DFT results

Formula & Case & Theory & Remark & Vertical level above valence band of amorphous La2O3 (charge -2 to -1) [eV] & Relaxation energy after the vertical transition (charge -2 to -1) [eV] & Mass-weighted displacement ΔQ between the charge states (-1/-2) [amu^½ Å] \\
\hline
an O vacancy near the interface of amorphous La2O3 on amorphous SiO2 & 3.1 Å into the amorphous La2O3 from interface 1, at a site bonded to 4 La & HSE & one site in one model; one charge is only metastable; the glass itself may hold the carrier; not converged with the cell's size; a charge may be bound only by the small cell; this method missed its lab check & 4.14 & 0.64 & 5.1 \\